r2SCAN+U gives Al₂CrF₉ in P3̄m1 a nearest neighbours (Al–F) of 1.80 Å and a nearest neighbours (Cr–F) of 1.90 Å.

DFT (r2SCAN) gives ScZnZr₂ in I4/mmm a nearest neighbours (Sc–Zn) of 2.89 Å, a nearest neighbours (Zr–Zn) of 2.92 Å and a nearest neighbours (Zr–Zr) of 3.17 Å.

DFT (r2SCAN) gives CaRhSc in P4/nmm a nearest neighbours (Sc–Rh) of 2.67 Å and a nearest neighbours (Ca–Rh) of 3.17 Å.

DFT (r2SCAN) predicts that Nd₄O₁₄TiZr₃ in R3̄m has a nearest neighbours (Ti–O) of 1.99 Å, a nearest neighbours (Zr–O) of 2.09 Å and a nearest neighbours (Nd–O) of 2.29 Å.

DFT (r2SCAN) predicts that Au₂Ba₂Sn₃ in Cmcm has a nearest neighbours (Sn–Sn) of 2.79 Å, a nearest neighbours (Au–Sn) of 2.84 Å and a nearest neighbours (Ba–Sn) of 3.43 Å.

DFT (r2SCAN) predicts that Al₇GaSr₂ in P4̄m2 has a nearest neighbours (Al–Al) of 2.62 Å, a nearest neighbours (Ga–Al) of 2.66 Å and a nearest neighbours (Sr–Al) of 3.41 Å.

DFT (r2SCAN) gives CrNi12Sb3 in P4/mmm a nearest neighbours (Cr–Ni) of 2.50 Å, a nearest neighbours (Ni–Ni) of 2.50 Å and a nearest neighbours (Ni–Sb) of 2.58 Å.

DFT (r2SCAN) predicts that Co₄GaSe₈ in F4̄3m has a nearest neighbours (Co–Se) of 2.34 Å and a nearest neighbours (Ga–Se) of 2.42 Å.

DFT (r2SCAN) gives AgScSe₂ in R3m a nearest neighbours (Ag–Se) of 2.54 Å and a nearest neighbours (Sc–Se) of 2.67 Å.

DFT (r2SCAN) predicts that In₂Pt₇Sr₃ in R3̄m has a nearest neighbours (Pt–In) of 2.71 Å, a nearest neighbours (Pt–Pt) of 2.74 Å, a nearest neighbours (Sr–Pt) of 3.23 Å and a nearest neighbours (Sr–In) of 3.29 Å.

r2SCAN+rVV10 predicts that CeTe2 in P4/nmm has a nearest neighbours (Te–Te) of 3.19 Å and a nearest neighbours (Ce–Te) of 3.29 Å.

DFT (r2SCAN) predicts that In₄Rh₂Y₃ in P6̄ has a nearest neighbours (Rh–In) of 2.76 Å, a nearest neighbours (Y–Rh) of 2.91 Å and a nearest neighbours (In–In) of 2.97 Å.

DFT (r2SCAN) gives B₂Ni₇Sr₃ in R3̄m a nearest neighbours (Ni–B) of 2.01 Å, a nearest neighbours (Ni–Ni) of 2.52 Å and a nearest neighbours (Sr–Ni) of 2.96 Å.

DFT (r2SCAN) predicts that InMgSrY in P4mm has a nearest neighbours (Y–In) of 3.25 Å, a nearest neighbours (Y–Mg) of 3.29 Å and a nearest neighbours (Sr–In) of 3.53 Å.

r2SCAN+rVV10 predicts that InMnTe₃Y in Cmcm has a nearest neighbours (Mn–Te) of 2.69 Å, a nearest neighbours (Y–Te) of 3.08 Å and a nearest neighbours (In–Te) of 3.48 Å.

DFT (r2SCAN) predicts that Co₂Ir in Cm has a nearest neighbours (Co–Co) of 2.50 Å and a nearest neighbours (Co–Ir) of 2.52 Å.

DFT (r2SCAN) gives Sc2CoNi2 in Immm a nearest neighbours (Co–Ni) of 2.36 Å and a nearest neighbours (Sc–Ni) of 2.67 Å.

r2SCAN+U gives CrCmO₄ in I4₁22 a nearest neighbours (Cr–O) of 1.70 Å and a nearest neighbours (Cm–O) of 2.38 Å.

r2SCAN+rVV10 gives Ag₅Sn₂Te₇ in C2 a nearest neighbours (Ag–Te) of 2.73 Å and a nearest neighbours (Sn–Te) of 2.76 Å.

r2SCAN+rVV10 gives C₈H₁₄S₄ in P1̄ a nearest neighbours (C–H) of 1.09 Å, a nearest neighbours (C–C) of 1.51 Å and a nearest neighbours (C–S) of 1.81 Å.

r2SCAN+rVV10 predicts that Br₄CsRbTl₂ in P2/m has a nearest neighbours (Tl–Br) of 3.31 Å, a nearest neighbours (Rb–Br) of 3.45 Å and a nearest neighbours (Cs–Br) of 3.51 Å.

DFT (r2SCAN) gives F₇SiY in P2₁ a nearest neighbours (Si–F) of 1.68 Å and a nearest neighbours (Y–F) of 2.16 Å.

DFT (r2SCAN) gives Nb₁₈O₅₀P₃ in P1 a nearest neighbours (P–O) of 1.52 Å and a nearest neighbours (Nb–O) of 1.78 Å.

r2SCAN+rVV10 predicts that ClI₃Tc in C2/m has a nearest neighbours (Tc–Cl) of 2.33 Å and a nearest neighbours (Tc–I) of 2.67 Å.

r2SCAN+rVV10 gives Rb2NaAmBr6 in Fm-3m a nearest neighbours (Na–Br) of 2.80 Å, a nearest neighbours (Am–Br) of 2.83 Å and a nearest neighbours (Rb–Br) of 3.98 Å.

DFT (r2SCAN) predicts that CuFeIn₂Rh₄ in P4/mmm has a nearest neighbours (Fe–Rh) of 2.67 Å, a nearest neighbours (Rh–In) of 2.67 Å and a nearest neighbours (Rh–Cu) of 2.69 Å.

DFT (r2SCAN) gives AmBaCu₃O₇Sr in Pmm2 a nearest neighbours (Cu–O) of 1.84 Å, a nearest neighbours (Am–O) of 2.38 Å, a nearest neighbours (Sr–O) of 2.70 Å and a nearest neighbours (Ba–O) of 2.72 Å.

r2SCAN+U predicts that NiSc2GeO6 in R3 has a nearest neighbours (Ge–O) of 1.87 Å, a nearest neighbours (Ni–O) of 2.03 Å and a nearest neighbours (Sc–O) of 2.04 Å.

DFT (r2SCAN) gives Fe₂GePY in I4mm a nearest neighbours (Fe–P) of 2.34 Å, a nearest neighbours (Fe–Ge) of 2.43 Å and a nearest neighbours (Y–P) of 2.98 Å.

r2SCAN+rVV10 gives Mg3ZnPo4 in P-43m a nearest neighbours (Zn–Po) of 2.75 Å and a nearest neighbours (Mg–Po) of 2.86 Å.

DFT (r2SCAN) predicts that PbTiTeO6 in P-31c has a nearest neighbours (Te–O) of 1.93 Å, a nearest neighbours (Ti–O) of 1.97 Å and a nearest neighbours (Pb–O) of 2.57 Å.

DFT (r2SCAN) gives In₅IrPu in P4/mmm a nearest neighbours (Ir–In) of 2.76 Å, a nearest neighbours (In–In) of 2.97 Å and a nearest neighbours (Pu–In) of 3.25 Å.